[SCAN] WNb3S8 (Imm2) (remark: doubtful: it includes the strain energy of another functional's geometry): formation energy from the elements = -1.1 eV/atom
[DFT-PBEsol] ZrTaSi4 (Amm2): formation energy from the elements = -0.6 eV/atom
[DFT-PBE] AgCsO (I4/mmm), starting from the I4/m structure: formation energy from the elements = -0.8 eV/atom
[PBE+U] ZnNi3Gd3 (Cmcm): formation energy from the elements = -0.4 eV/atom
[SevenNet-0 (machine-learned potential)] Ti2BiNaO6 (I-42m): formation energy from the elements = -2.4 eV/atom
[DFT-r2SCAN] YScO3 (R32): formation energy from the elements = -3.8 eV/atom
[DFT-PBE] Y4P3F3 (P2/m): formation energy from the elements = -2.4 eV/atom
[TPSS] Hg2Be (Amm2) (remark: doubtful: it includes the strain energy of another functional's geometry): formation energy from the elements = 0.3 eV/atom
[DFT-r2SCAN] ordered Sn0.375Si0.125Ge0.5 (P-43m): formation energy from the elements = 0.1 eV/atom
[DFT (LDA)] Co3MoGeSi3 (R3): formation energy from the elements = -0.4 eV/atom
[DFT-PBE] Zr2TiN (P63/mmc) (remark: doubtful: it includes the strain energy of another functional's geometry): formation energy from the elements = -0.8 eV/atom
[DFT (LDA)] Al3RhRu5Ti3 (P4mm) (remark: doubtful: it includes the strain energy of another functional's geometry): formation energy from the elements = -0.7 eV/atom
[SevenNet-0 (machine-learned potential)] InCu2ScO4 (C2/m): formation energy from the elements = -1.8 eV/atom
[PET-OMat-S (machine-learned potential)] IrMn3N (Pm-3m): formation energy from the elements = -0.3 eV/atom
[DFT-PBE] WHf2SiO8 (Imm2) (remark: doubtful: it includes the strain energy of another functional's geometry): formation energy from the elements = -2.7 eV/atom
[DFT-r2SCAN] B5NP2As2 (R3m): formation energy from the elements = -0.1 eV/atom